First-principles data

Crystal	Theory	Remark	Stretched Al-Cl bond length in the TS geometry (bond breaking) [angstrom]	Magnitude of the imaginary frequency at the transition state in the rigid-slab approximation [cm-1]	net Bader charge of the adsorbate at the transition state [e]	ZPE correction to Ea,fwd [eV]
decomposition of chemisorbed or physisorbed Al(CH3)Cl2 to surface-bound Al(CH3)Cl and Cl on Al/Sc-terminated Al3Sc(111)	rev-vdW-DF2	-	2.98	11	-1.10	-0.01
AlH(CH3)Cl_ads → AlH(CH3)_ads + Cl_ads on aluminum-terminated Al3Ti(110)	rev-vdW-DF2	-	3.07	68	-1.26	-0.01
decomposition of chemisorbed or physisorbed AlClI2 to surface-bound AlI2 and Cl on Al/Ir-terminated IrAl(110)	rev-vdW-DF2	further bonds break past the saddle	3.19	50	0.10	-0.01